Relaxed structures from a DFT study of Ge on In's site at the In core of the 30° Shockley partial in InP (F-43m)

They can include metastable forms and reference structures, such as a clean host or a free molecule. Learned potentials proposed many of the starting structures, and made any amorphous part.

The defect in the perfect supercell (GeIn287P288, charge -1), relaxed in r2SCAN:
576
Lattice="21.7031 -20.4618 0 21.7031 20.4618 0 0 0 16.707" pbc="T T T"
P 24.116 -14.496 -0.002
P 19.293 -11.085 -0.002
P 26.529 -11.086 -0.002
In 14.47 -10.233 -0.002
In 21.706 -10.233 -0.001
P 14.469 -7.674 -0.001
P 21.704 -7.675 -0.001
P 28.912 -7.676 0.013
In 16.881 -6.822 -0.001
In 24.118 -6.822 -0.001
P 16.881 -4.264 -0.001
P 24.115 -4.264 0
P 31.341 -4.257 0.007
In 12.057 -3.409 -0.001
In 19.293 -3.411 -0.001
In 26.53 -3.414 0.001
P 12.058 -0.852 -0.002
P 19.292 -0.853 -0.002
P 26.528 -0.854 0.001
P 33.754 -0.828 0.012
In 21.705 0 -0.001
In 28.942 -0.003 0.001
P 28.938 2.557 -0.001
In 24.115 3.41 -0.002
In 31.351 3.407 -0.002
In 33.761 6.818 -0.002
In 20.497 -17.055 2.087
P 20.499 -14.496 2.087
P 27.733 -14.495 2.087
In 15.676 -13.644 2.087
In 22.911 -13.643 2.087
P 15.676 -11.085 2.087
P 22.911 -11.085 2.088
P 30.144 -11.084 2.088
In 10.852 -10.232 2.087
In 18.087 -10.233 2.087
In 25.324 -10.232 2.087
In 32.556 -10.223 2.09
P 10.852 -7.674 2.087
P 18.087 -7.675 2.087
P 25.312 -7.675 2.094
P 32.549 -7.675 2.098
In 13.263 -6.821 2.087
In 20.499 -6.822 2.088
In 27.723 -6.821 2.1
In 34.983 -6.833 2.103
P 6.029 -4.263 2.086
P 13.264 -4.263 2.087
P 20.498 -4.264 2.088
P 27.727 -4.262 2.095
P 34.965 -4.258 2.097
In 8.439 -3.41 2.086
In 15.675 -3.41 2.087
In 22.911 -3.412 2.089
In 30.142 -3.41 2.088
In 37.37 -3.415 2.09
P 1.204 -0.855 2.086
P 8.441 -0.852 2.086
P 15.675 -0.853 2.087
P 22.91 -0.854 2.088
P 37.378 -0.854 2.087
P 30.141 -0.849 2.094
In 3.615 -0.002 2.086
In 10.852 0.003 2.087
In 18.087 0.002 2.086
In 25.323 -0.002 2.089
In 32.551 0.008 2.099
In 39.788 -0.005 2.086
P 3.618 2.556 2.087
P 10.853 2.56 2.086
P 18.086 2.559 2.083
P 25.321 2.557 2.087
P 32.553 2.566 2.093
P 39.79 2.555 2.087
In 6.029 3.411 2.086
In 13.265 3.416 2.085
In 20.497 3.412 2.085
In 27.733 3.409 2.088
In 34.968 3.406 2.087
P 13.264 5.971 2.084
P 20.497 5.968 2.082
P 27.732 5.968 2.086
P 34.967 5.966 2.087
In 8.443 6.823 2.086
In 15.673 6.838 2.078
In 22.907 6.822 2.084
In 30.144 6.819 2.087
P 15.662 9.395 2.063
P 22.908 9.379 2.082
P 30.144 9.378 2.086
In 18.076 10.237 2.075
In 25.318 10.231 2.084
P 18.066 12.794 2.063
P 25.318 12.789 2.083
In 20.48 13.637 2.078
In 27.729 13.641 2.085
P 20.495 16.196 2.083
In 22.904 17.048 2.085
P 21.704 -17.906 4.175
In 24.115 -17.053 4.176
P 16.881 -14.496 4.175
P 24.116 -14.495 4.176
In 19.293 -13.644 4.176
In 26.529 -13.641 4.176
P 12.058 -11.085 4.175
P 19.293 -11.086 4.176
P 26.528 -11.084 4.177
In 14.47 -10.233 4.176
In 21.705 -10.233 4.176
In 28.942 -10.229 4.177
P 14.47 -7.674 4.176
P 21.7 -7.675 4.179
P 28.934 -7.672 4.185
In 9.645 -6.821 4.175
In 16.881 -6.822 4.176
In 24.112 -6.822 4.183
In 31.352 -6.827 4.181
P 9.646 -4.263 4.175
P 16.881 -4.264 4.176
P 24.113 -4.264 4.179
P 31.35 -4.264 4.177
P 38.585 -4.266 4.176
In 4.82 -3.411 4.174
In 12.057 -3.409 4.175
In 19.293 -3.41 4.176
In 26.526 -3.411 4.182
In 33.767 -3.412 4.18
P 4.823 -0.853 4.175
P 12.058 -0.852 4.175
P 19.292 -0.853 4.175
P 26.525 -0.852 4.18
P 33.757 -0.851 4.184
P 40.994 -0.856 4.175
In 7.234 0.001 4.175
In 14.47 0.003 4.175
In 21.704 0 4.176
In 28.938 0 4.182
In 36.171 -0.006 4.176
P 7.236 2.558 4.175
P 14.47 2.559 4.174
P 21.704 2.557 4.174
P 28.937 2.559 4.179
P 36.172 2.555 4.177
In 9.648 3.414 4.175
In 16.88 3.416 4.171
In 24.115 3.41 4.175
In 31.348 3.412 4.182
In 38.583 3.406 4.175
P 9.648 5.969 4.176
P 16.878 5.972 4.167
P 24.114 5.968 4.173
P 31.349 5.971 4.178
In 12.062 6.824 4.174
In 19.29 6.824 4.17
In 26.525 6.82 4.174
In 33.762 6.818 4.176
P 12.06 9.378 4.176
P 19.288 9.381 4.164
P 26.526 9.378 4.173
In 14.473 10.233 4.169
In 21.698 10.231 4.169
In 28.937 10.23 4.174
P 14.472 12.786 4.205
P 21.698 12.789 4.166
P 28.937 12.788 4.173
In 16.88 13.636 4.169
In 24.108 13.639 4.17
P 24.114 16.198 4.173
In 19.29 17.046 4.174
In 21.701 20.458 4.175
In 20.497 -17.055 6.264
P 20.499 -14.496 6.264
P 27.735 -14.493 6.264
In 15.675 -13.645 6.264
In 22.911 -13.643 6.265
P 15.675 -11.086 6.264
P 22.911 -11.085 6.265
P 30.148 -11.081 6.265
In 10.852 -10.232 6.264
In 18.087 -10.233 6.264
In 25.324 -10.231 6.266
P 10.852 -7.674 6.263
P 18.086 -7.675 6.265
P 25.322 -7.673 6.269
P 32.557 -7.673 6.27
In 13.263 -6.821 6.264
In 20.498 -6.822 6.267
In 27.737 -6.822 6.276
In 34.972 -6.825 6.293
P 6.029 -4.263 6.262
P 13.263 -4.263 6.264
P 20.497 -4.264 6.265
P 27.733 -4.263 6.269
P 34.966 -4.266 6.269
In 8.44 -3.41 6.263
In 15.675 -3.41 6.264
In 22.909 -3.411 6.268
In 30.15 -3.416 6.267
In 37.379 -3.421 6.268
P 1.206 -0.854 6.264
P 8.441 -0.852 6.263
P 15.675 -0.853 6.263
P 22.908 -0.853 6.266
P 30.143 -0.855 6.268
P 37.376 -0.858 6.265
In 3.616 -0.001 6.264
In 10.852 0.002 6.264
In 18.086 0.003 6.263
In 25.321 -0.001 6.268
In 32.557 -0.005 6.275
In 39.786 -0.007 6.265
P 3.619 2.557 6.264
P 10.853 2.558 6.264
P 18.085 2.559 6.261
P 25.32 2.558 6.265
P 32.554 2.556 6.268
P 39.789 2.554 6.264
In 6.03 3.412 6.264
In 13.265 3.414 6.263
In 20.497 3.412 6.261
In 27.732 3.41 6.267
In 34.967 3.406 6.266
P 13.265 5.968 6.263
P 20.497 5.968 6.258
P 27.731 5.969 6.264
P 34.967 5.965 6.265
In 8.444 6.825 6.265
In 15.678 6.822 6.261
In 22.907 6.822 6.261
In 30.143 6.82 6.266
P 15.677 9.375 6.256
P 22.908 9.379 6.258
P 30.143 9.379 6.264
In 10.861 10.233 6.268
In 18.086 10.23 6.258
In 25.318 10.231 6.26
P 18.09 12.787 6.256
P 25.318 12.789 6.26
In 20.497 13.637 6.26
In 27.729 13.641 6.261
P 20.498 16.196 6.263
In 22.906 17.049 6.263
P 24.114 5.969 8.35
In 19.291 6.822 8.348
P 19.294 9.376 8.345
P 26.525 9.379 8.35
In 21.701 10.231 8.348
P 21.704 -17.907 8.352
In 24.115 -17.052 8.353
P 16.881 -14.498 8.352
P 24.117 -14.494 8.353
In 19.293 -13.645 8.353
In 26.53 -13.639 8.353
P 12.057 -11.086 8.352
P 19.293 -11.086 8.353
P 26.531 -11.082 8.354
In 14.469 -10.233 8.352
In 21.706 -10.232 8.354
In 28.946 -10.228 8.357
P 14.468 -7.675 8.352
P 21.705 -7.674 8.355
P 28.947 -7.671 8.361
In 9.645 -6.821 8.351
In 16.88 -6.822 8.353
In 24.12 -6.822 8.358
In 31.369 -6.825 8.368
P 9.646 -4.263 8.352
P 16.88 -4.264 8.352
P 24.116 -4.264 8.355
P 31.351 -4.265 8.356
P 38.582 -4.271 8.356
In 4.822 -3.411 8.351
In 12.057 -3.409 8.352
In 19.291 -3.41 8.353
In 26.531 -3.413 8.358
In 33.77 -3.428 8.367
P 4.824 -0.852 8.352
P 12.058 -0.852 8.353
P 19.291 -0.853 8.351
P 26.527 -0.854 8.355
P 33.761 -0.863 8.36
P 40.994 -0.858 8.352
In 7.234 0.002 8.352
In 14.47 0.001 8.352
In 21.703 0.001 8.353
In 28.941 -0.004 8.357
In 36.171 -0.01 8.356
P 7.236 2.559 8.352
P 14.47 2.557 8.351
P 21.702 2.558 8.351
P 28.938 2.556 8.354
P 36.172 2.552 8.353
In 9.648 3.415 8.353
In 16.881 3.415 8.351
In 24.114 3.411 8.352
In 31.351 3.405 8.358
In 38.583 3.404 8.353
P 9.65 5.971 8.353
P 16.88 5.969 8.352
P 31.349 5.965 8.354
In 12.063 6.829 8.352
In 26.524 6.822 8.351
In 33.761 6.817 8.354
P 12.064 9.382 8.356
In 14.482 10.236 8.352
In 28.936 10.231 8.351
P 14.469 12.788 8.374
P 21.702 12.788 8.351
P 28.937 12.789 8.35
In 16.879 13.627 8.352
In 24.11 13.639 8.35
P 24.116 16.198 8.351
In 19.285 17.043 8.352
In 21.7 20.457 8.352
In 20.496 -17.056 10.441
P 20.499 -14.496 10.441
P 27.736 -14.492 10.441
In 15.675 -13.646 10.441
In 22.911 -13.642 10.441
P 15.675 -11.087 10.441
P 22.913 -11.084 10.442
P 30.151 -11.08 10.443
In 10.851 -10.232 10.44
In 18.087 -10.234 10.441
In 25.327 -10.231 10.444
P 10.851 -7.674 10.44
P 18.086 -7.675 10.441
P 25.329 -7.673 10.445
P 32.596 -7.668 10.434
In 13.262 -6.821 10.441
In 20.498 -6.822 10.442
P 6.029 -4.262 10.44
P 13.263 -4.264 10.441
P 20.497 -4.264 10.441
P 27.735 -4.265 10.445
P 34.975 -4.305 10.433
In 8.44 -3.409 10.44
In 15.675 -3.41 10.441
In 22.91 -3.411 10.442
In 30.152 -3.417 10.448
P 1.205 -0.855 10.441
P 8.441 -0.852 10.44
P 15.675 -0.853 10.441
P 22.908 -0.853 10.441
P 30.145 -0.856 10.445
P 37.377 -0.861 10.442
In 3.615 -0.001 10.441
In 10.852 0.004 10.441
In 18.087 0.001 10.44
In 25.321 -0.001 10.443
In 39.785 -0.009 10.443
P 32.556 2.548 10.445
P 3.619 2.558 10.441
P 10.854 2.56 10.441
P 18.086 2.556 10.439
P 25.32 2.558 10.441
P 39.789 2.552 10.441
In 6.03 3.413 10.441
In 13.266 3.415 10.439
In 20.497 3.412 10.44
In 27.732 3.41 10.441
In 34.967 3.402 10.443
P 13.268 5.967 10.438
P 20.497 5.968 10.438
P 27.731 5.968 10.44
P 34.967 5.963 10.441
In 8.447 6.827 10.443
In 15.675 6.837 10.441
In 22.907 6.822 10.438
In 30.142 6.82 10.441
P 15.672 9.386 10.444
P 22.908 9.379 10.437
P 30.143 9.378 10.44
In 18.078 10.236 10.429
In 25.317 10.231 10.439
P 18.078 12.788 10.444
P 25.321 12.789 10.438
In 20.482 13.636 10.44
In 27.731 13.642 10.439
P 20.5 16.195 10.437
In 22.906 17.048 10.439
In 27.748 -6.824 10.455
In 37.371 -3.425 10.452
In 32.562 -0.015 10.454
In 10.863 10.241 10.452
In 35.057 -6.885 10.556
P 21.703 -17.908 12.529
In 24.114 -17.053 12.529
P 16.88 -14.5 12.529
P 24.118 -14.494 12.529
In 19.292 -13.646 12.529
In 26.531 -13.638 12.53
P 12.058 -11.085 12.528
P 19.293 -11.087 12.529
P 26.536 -11.08 12.531
In 14.469 -10.233 12.529
In 21.705 -10.233 12.53
In 28.952 -10.224 12.534
P 14.469 -7.675 12.529
P 21.703 -7.675 12.53
P 28.966 -7.667 12.54
In 9.645 -6.821 12.529
In 16.881 -6.822 12.529
In 24.117 -6.823 12.53
In 31.398 -6.826 12.521
P 9.646 -4.263 12.529
P 16.88 -4.264 12.529
P 24.114 -4.264 12.53
P 31.352 -4.266 12.536
P 38.59 -4.305 12.516
In 33.781 -3.456 12.52
In 4.821 -3.41 12.528
In 12.057 -3.409 12.529
In 19.292 -3.41 12.53
In 26.529 -3.413 12.531
P 4.824 -0.852 12.528
P 12.058 -0.852 12.529
P 19.292 -0.853 12.529
P 26.526 -0.854 12.531
P 33.763 -0.882 12.539
P 40.991 -0.864 12.53
In 7.235 0.003 12.529
In 14.469 0.003 12.529
In 21.704 0 12.53
In 28.94 -0.002 12.531
In 36.17 -0.017 12.534
P 36.171 2.546 12.531
P 7.238 2.561 12.529
P 14.47 2.558 12.529
P 21.703 2.557 12.528
P 28.937 2.557 12.529
In 9.649 3.42 12.53
In 16.881 3.414 12.526
In 24.114 3.411 12.529
In 31.35 3.408 12.529
In 38.581 3.402 12.529
P 9.656 5.976 12.53
P 16.881 5.967 12.524
P 24.114 5.968 12.527
P 31.349 5.967 12.528
In 12.07 6.84 12.525
In 19.289 6.828 12.525
In 26.524 6.821 12.528
In 33.761 6.817 12.529
P 12.099 9.386 12.516
P 19.287 9.382 12.523
P 26.525 9.379 12.527
In 21.695 10.231 12.524
In 28.936 10.231 12.528
In 14.485 10.38 12.504
P 21.705 12.788 12.523
P 28.937 12.789 12.528
In 16.744 13.576 12.504
In 24.111 13.64 12.525
P 24.115 16.199 12.528
In 19.278 17.033 12.524
In 21.696 20.455 12.529
P 14.339 12.88 12.766
In 20.494 -17.059 14.617
P 20.498 -14.499 14.617
P 27.74 -14.489 14.617
In 15.675 -13.645 14.617
In 22.909 -13.644 14.617
P 15.675 -11.086 14.617
P 22.911 -11.086 14.618
P 30.169 -11.067 14.62
In 10.852 -10.232 14.617
In 18.087 -10.233 14.617
In 25.324 -10.232 14.617
P 10.852 -7.674 14.617
P 18.086 -7.675 14.617
P 25.322 -7.674 14.617
P 32.603 -7.658 14.618
In 13.263 -6.821 14.617
In 20.499 -6.822 14.618
In 27.738 -6.823 14.618
P 6.029 -4.263 14.616
P 13.263 -4.263 14.617
P 20.498 -4.264 14.618
P 27.731 -4.264 14.619
P 34.967 -4.315 14.618
In 37.378 -3.457 14.594
In 8.439 -3.409 14.617
In 15.675 -3.41 14.617
In 22.911 -3.412 14.619
In 30.147 -3.414 14.627
P 1.206 -0.854 14.617
P 8.441 -0.852 14.617
P 15.675 -0.853 14.617
P 22.91 -0.854 14.618
P 30.144 -0.853 14.618
P 37.37 -0.883 14.619
In 3.616 0 14.617
In 10.852 0.003 14.617
In 18.087 0.002 14.617
In 25.323 -0.002 14.619
In 32.558 -0.006 14.617
In 39.776 -0.017 14.616
P 39.787 2.547 14.617
P 3.62 2.559 14.617
P 10.853 2.559 14.617
P 18.086 2.559 14.616
P 25.321 2.557 14.617
P 32.555 2.556 14.616
In 6.032 3.416 14.616
In 13.265 3.418 14.616
In 20.497 3.413 14.616
In 27.733 3.409 14.618
In 34.967 3.405 14.617
P 13.265 5.971 14.615
P 20.496 5.969 14.614
P 27.732 5.968 14.616
P 34.967 5.965 14.617
In 8.45 6.838 14.616
In 15.674 6.839 14.605
In 22.906 6.822 14.616
In 30.143 6.819 14.617
P 15.667 9.385 14.574
P 22.907 9.379 14.613
P 30.143 9.378 14.616
In 10.895 10.245 14.594
In 18.072 10.241 14.613
In 25.316 10.231 14.615
P 18.078 12.793 14.574
P 25.319 12.789 14.615
In 20.48 13.636 14.604
In 27.729 13.641 14.616
P 20.496 16.196 14.614
In 22.903 17.048 14.616
Ge 34.312 -6.36 15.755
P 21.703 -17.907 16.705
In 24.114 -17.054 16.705
P 16.882 -14.496 16.705
In 19.293 -13.644 16.705
In 26.529 -13.642 16.704
P 12.058 -11.085 16.705
In 28.943 -10.23 16.704
In 9.645 -6.821 16.705
In 31.331 -6.832 16.702
P 9.646 -4.263 16.705
P 38.578 -4.266 16.705
In 4.82 -3.411 16.704
In 33.765 -3.389 16.701
P 4.823 -0.853 16.705
P 40.993 -0.858 16.704
In 7.234 0.002 16.705
In 14.47 0.003 16.705
In 36.173 -0.007 16.703
P 7.236 2.559 16.705
P 14.47 2.559 16.704
P 21.703 2.557 16.704
P 36.174 2.555 16.705
In 9.648 3.416 16.705
In 16.879 3.419 16.703
In 38.584 3.406 16.704
P 9.649 5.972 16.705
P 16.876 5.975 16.698
P 24.114 5.968 16.703
P 31.349 5.967 16.705
In 12.061 6.832 16.702
In 19.288 6.826 16.701
In 26.525 6.82 16.705
P 12.058 9.383 16.705
P 19.288 9.38 16.698
P 26.526 9.378 16.703
In 14.469 10.245 16.656
In 21.697 10.233 16.701
In 28.936 10.23 16.704
P 14.447 12.803 16.663
P 21.695 12.79 16.697
P 28.937 12.789 16.704
In 16.867 13.636 16.656
In 24.105 13.639 16.702
P 24.114 16.198 16.704
In 19.283 17.043 16.701
In 21.699 20.457 16.704
